DFT (PBE) predicts that ScGa3B4O12 (R32) has a density of 4.203 g/cm³, a mean distance to the nearest neighbour of 1.514 Å, a lattice constant a of 9.478 Å, a lattice constant c of 7.455 Å and a mean distance from the Sc site to its 6 nearest neighbours of 2.269 Å.
DFT (r2SCAN) gives Pb2NbWO6 (P4/mmm) (under 8 GPa) a density of 10.33 g/cm³, a mean distance to the nearest neighbour of 2.152 Å and a mean distance from the Pb site to its 12 nearest neighbours of 2.818 Å.